Computed values

When Ag2Bi2O2SeS [P4mm] is calculated with r²SCAN, the Bi–O nearest-neighbor distance is 2.33 Å, the Ag–S nearest-neighbor distance is 2.68 Å and the Ag–Se nearest-neighbor distance is 2.79 Å.